compound & symmetry & functional & bulk elastic modulus [GPa] \\
\hline
Ti3O5 & C2/m & r²SCAN+U & 138 \\
BaZnC2O6 & R-3, no. 148 & r²SCAN+rVV10 & 83 \\
WVTa & I4mm, no. 107 & r²SCAN & 231 \\
KSi3As3 & Pbam, no. 55 & r²SCAN & 30 \\